When tetragonal YFe₂P₂ (space group I4/mmm) is calculated with r2SCAN+rVV10, the cell volume per atom is 13.6 Å^3/atom.

When MgScCu3Ag (space group R3m) is calculated with r2SCAN+SOC, the average DOS within approximately ±0.2 eV of the Fermi level is 0.509 states/eV per atom.

When tetragonal Nb₂Ru (space group I4/mmm) is calculated with PET-OMAD-S (machine-learned potential), the modulus of rigidity (Hill average) is 56.14 GPa, the VRH Young's modulus is 154.4 GPa, the elastic stiffness constant C11 is 270.9 GPa, the elastic stiffness constant C12 is 201.4 GPa, the elastic stiffness constant C13 is 153.5 GPa and the elastic stiffness constant C33 is 296.7 GPa.

We ran r²SCAN on CaPd2AsP3 (space group Imm2) (+1.2% biaxial strain in the (001) plane) (remark: without LO-TO splitting) and found that its highest-frequency Γ mode without LO–TO splitting is 491 1/cm.

When orthorhombic RbLiHgTe₂ (space group Cmme) is calculated with GGA-PBEsol, the computed band gap is 1.38 eV.

When rhombohedral GaAl₃N₃As (space group R3m) is calculated with GGA-PBEsol, the average DOS within approximately ±0.2 eV of the Fermi level is 0.167 states/eV per atom.

We ran HSE on Zr3B4 (space group Immm) and found that its cell volume per atom is 12.0 Å^3/atom.

When Sr4BrCl7 (space group Pm) is calculated with GGA-PBEsol, the average high-frequency dielectric constant is 2.890 and the n∞ (orientational average) is 1.700.